surface reaction CCHCHCHCHC(ads) + O(ads) → CCHCHCCHC(ads) + OH(ads) on Ru(0001) | rev-vdW-DF2 (remark: this method missed its lab check) | activation energy relative to the separately adsorbed reactants: 1.56 eV